gaseous InH(NEtMe), name: (ethylmethylamido)hydridoindium | PBE0-D3(BJ)//ωB97X-D3(BJ) (remark: not checked against measurements) | first vertical ionization energy 7.41 eV | adiabatic ionization energy (AIE) 6.23 eV | vertical first electron affinity 1.02 eV | electron affinity E(optimized neutral) − E(optimized anion) 1.58 eV | VDE of the anion 1.86 eV
gaseous Ru(OAc)2, name: bis(acetato)ruthenium | r2SCAN-D4//ωB97X-D3(BJ) (remark: not checked against measurements) | first vertical ionization energy 7.80 eV | adiabatic ionization energy (AIE) 7.60 eV | vertical first electron affinity 0.96 eV | electron affinity E(optimized neutral) − E(optimized anion) 1.00 eV | VDE of the anion 1.12 eV
gaseous RhCl2, name: rhodium dichloride | PBE0-D3(BJ)//ωB97X-D3(BJ) (remark: not checked against measurements) | first vertical ionization energy 10.00 eV | vertical first electron affinity 3.08 eV | electron affinity E(optimized neutral) − E(optimized anion) 3.18 eV | VDE of the anion 3.33 eV
gaseous RhCl, name: rhodium monochloride | B2GP-PLYP-D3(BJ)//ωB97X-D3(BJ) (remark: not checked against measurements) | first vertical ionization energy 9.08 eV | adiabatic ionization energy (AIE) 9.05 eV | vertical first electron affinity 1.32 eV | electron affinity E(optimized neutral) − E(optimized anion) 1.41 eV | VDE of the anion 1.42 eV